compound  system  functional  remark  result
amorphous SiO2 with 4.1×10¹⁴ OH/cm²  reaction O-H* + Mo(NtBu)2(NMe2)2 → O-Mo(NtBu)2(NMe2)* + HNMe2 (Mo(NtBu)2(NMe2)2 = bis(tert-butylimido)bis(dimethylamido)molybdenum) at a full inhibitor layer of acetic acid (bound by AcOH + OH* → C2H3O2* + H2O; 3.4 per nm²), A = 1.45 nm² per cell  r²SCAN+rVV10  not checked against measurements; one patch of a glass that a learned potential made; the separated products may be too high; the slab has a lower form  reaction energy (from the separated reactants to the separated products) -0.24 eV
the reaction CuCl* + H* → Cu* + HCl* on Cu(111)  -  rev-vdW-DF2  this method puts whole depositions too far uphill  reaction energy (each species adsorbed separately) 1.17 eV
Ti(C2H5)Cl3* → TiCl3* + C2H5* reaction on aluminum-terminated γ-TiAl(110)  -  harmonic transition-state theory on r²SCAN+rVV10//rev-vdW-DF2  the same calculation in rev-vdW-DF2 missed its lab check on barriers; the slab's lower magnetic state isn't used  log10 of the forward rate constant in s⁻¹ (200 °C) 6.5; log10 of the forward rate constant in s⁻¹ (300 °C) 7.8; log10 of the forward rate constant in s⁻¹ (400 °C) 8.7
gaseous InMe2(nBu)  name: butyldimethylindium  ωB97X-D3(BJ)  -  shortest In-C distance (center to ligand) 2.153 Å; longest In-C distance (center to ligand) 2.160 Å; smallest C-In-C angle 118 degrees; largest C-In-C angle 123 degrees